Cu₂GeSe₂S [Cc] / PBEsol with ACBN0's U's / average ACBN0 Hubbard U on the p orbitals of the most electronegative anion: 0.40 eV
Ca₃VN₃ [Cmcm] / PBEsol with ACBN0's U's / average ACBN0 Hubbard U on the p orbitals of the most electronegative anion: 6.0 eV
normal spinel MgAl₂O₄ / PBEsol with ACBN0's U's / average ACBN0 Hubbard U on the p orbitals of the most electronegative anion: 9.8 eV
spinel ZnIn₂O₄ / PBEsol with ACBN0's U's / average ACBN0 Hubbard U on the p orbitals of the most electronegative anion: 7.5 eV